Crystal; Case; Method; Remark; Result
polar Pca2₁ phase of Hf₀.₅Zr₀.₅O₂ with 6.25 cat.% Sr and 12.5 cat.% Nb; zero stress, one Hf₁₃Zr₁₃Nb₄Sr₂O₆₄ special quasirandom structure (SQS); r2SCAN+rVV10; -; "effective CN of Sr 6.9; average length of bonds to Sr 2.395 Å; effective CN of O 3.2; average length of bonds to O 2.123 Å"
P42/nmc-phase ZrO₂ with 3.12% Sr cation substitution, charge-compensated by vacancies on 1.56% of O sites, plus uncompensated vacancies on another 3.12% of O sites; zero stress, one Zr₃₁SrO₆₁ special quasirandom structure (SQS); r2SCAN+rVV10; -; "effective CN of Sr 6.9; average length of bonds to Sr 2.448 Å; effective CN of Zr 6.4; average length of bonds to Zr 2.152 Å; effective CN of O 3.3; average length of bonds to O 2.155 Å"
polar Pca2₁ phase of HfO₂ with 6.25 cat.% Sr and compensating vacancies on 3.12% of O sites; +2% biaxial strain relative to the polar phase's (111) plane, lowest-energy orientation for this phase, one Hf₃₀Sr₂O₆₂ SQS cell; r2SCAN+rVV10; the best-oriented polar phase is strongly distorted; "effective CN of Sr 6.8; average length of bonds to Sr 2.498 Å; effective CN of Hf 6.4; average length of bonds to Hf 2.128 Å; effective CN of O 3.3; average length of bonds to O 2.133 Å"
orthorhombic antipolar Hf₀.₅Zr₀.₅O₂ (space group No. 61, Pbca) containing strontium on 6.25% of its cation sites and charge-balancing oxygen vacancies on 3.12% of its O sites; -2% biaxial strain relative to the polar phase's (111) plane, lowest-energy orientation for this phase, one Hf₁₅Zr₁₅Sr₂O₆₂ SQS cell; r2SCAN+rVV10; -; "effective CN of Sr 6.2; average length of bonds to Sr 2.464 Å; effective CN of Hf 6.6; average length of bonds to Hf 2.112 Å; effective CN of Zr 6.5; average length of bonds to Zr 2.130 Å"